Calculated properties

orthorhombic BaAuUTe3 (No. 63) | r2SCAN+rVV10 | formation energy from the elements: -1.20 eV per atom